Within r2SCAN+rVV10, the 121Sb Mössbauer spectrum of Ba2AgAu3Sb4 (space group P-4m2) is found to have a mean IS (vs. InSb) of -0.65 mm/s.
Within r2SCAN+rVV10, 121Sb Mössbauer spectroscopy of Sr₂Pd₂Sb₃ (strontium palladium antimonide) (space group #63) is found to have a mean IS (vs. InSb) of 0.07 mm/s.
121Sb Mössbauer spectroscopy of Na₆TlSb₄ (sodium thallium antimonide) (space group #15) was studied in r2SCAN+rVV10, where its mean IS (vs. InSb) equals -0.61 mm/s.
Within r2SCAN+rVV10, 121Sb Mössbauer spectroscopy of SrPtSb (strontium platinum antimonide) (space group #187) is found to have a mean IS (vs. InSb) of 1.72 mm/s.
Within r2SCAN+rVV10, 121Sb Mössbauer spectroscopy of K₄Ba₂GeSb₄ (space group #9) is found to have a mean IS (vs. InSb) of 0.61 mm/s.
The 121Sb Mössbauer spectrum of Na2Sb4O7 (space group C2/c) was studied in r²SCAN, where its mean IS (vs. InSb) equals -2.27 mm/s.
121Sb Mössbauer spectroscopy of Sr₂Rh₄IrSb₃ (strontium rhodium iridium antimonide) (space group #115) was studied in r²SCAN, where its mean IS (vs. InSb) equals 1.68 mm/s.
Within r²SCAN, 121Sb Mössbauer spectroscopy of ScVIr₂Sb₂ (scandium vanadium iridium antimonide) (space group #31) is found to have a mean IS (vs. InSb) of 2.68 mm/s.